Computed values

Task: estimate the r2SCAN+rVV10 result for BaSnI4 (C2/m).
Answer: enthalpy of formation -1.25 eV atom⁻¹